Task: estimate the rev-vdW-DF2//r2SCAN+rVV10 result for the reaction Al-O-H* + LaCp3 → Al-O-La(C5H5)2* + CpH (next cycle's ligand exchange; following O-H* + AlMe3 → O-AlMe2* + CH4 and then O-AlMe2* + H2O → O-AlMe(OH)* + CH4 and then O-AlMe(OH)* + H2O → O-Al(OH)2* + CH4; the grafted Al is bonded to one O and one OH of the surface) on α-cristobalite SiO2(101) with 4.9 single silanols per nm² (1.63 nm² cell) (remark: r2SCAN+rVV10 missed its lab check on barriers; the reference surface relaxed to a lower form; the starting fragment isn't quite the equation's).
Answer: E_act (adsorbed reactants → TS) 0.41 eV, ΔE‡ relative to separated reactants -1.01 eV, reverse barrier from the adsorbed products 0.60 eV and overall activation energy (maximum energy increase from any state to any later state, including desorption) 0.82 eV

Task: estimate the HSE06-D3(BJ)//r2SCAN+rVV10 result for the etch step (*Ge)(*GeH)2GeF + H2O(g) → (*GeH)2GeF(OH) + *GeH (H2O breaking the Ge-Ge back bond) on H-terminated Ge(110) (one H per surface Ge atom) (A_cell = 1.36 nm²) (remark: r2SCAN+rVV10 missed its lab check on barriers).
Answer: E_act (adsorbed reactants → TS) 1.56 eV, E(TS) − E(separated reactants) 1.27 eV and reverse activation energy 0.86 eV

Q: What does r2SCAN+rVV10 give for the reaction SiH2Br2(g) → SiH2Br* + Br* (dissociative adsorption) at neighbouring atoms of two dimers in one row (bare Si and bare Si) on otherwise H-passivated Si(001)-2×1 surface (in-plane supercell area 2.36 nm²) (remark: this method missed its lab check on barriers; a barrierless path may exist)?
A: The barrier height referenced to the adsorbed state is 0.00 eV, the apparent activation energy (TS relative to the separated reactants) is -0.42 eV, the reverse activation energy is 2.20 eV and the effective energy barrier (largest climb from any state to any later state on the path) is 0.00 eV.